First-principles data

Formula  Space group  Theory  Remark  E_mix (ref. GeBi2Te4 and GeSb2Te4, both R-3m) [meV atom⁻¹]
monoclinic BiGe2Sb3Te8  Pm, no. 6  HSE06  doubtful: it includes the strain energy of another functional's geometry  0.094